DFT results

CaHfIr2Al (space group I-4m2) | DFT-PBEsol | formation enthalpy -0.70 eV/atom
HfTa2N (space group P4/nmm) | DFT-r2SCAN | formation enthalpy -0.91 eV/atom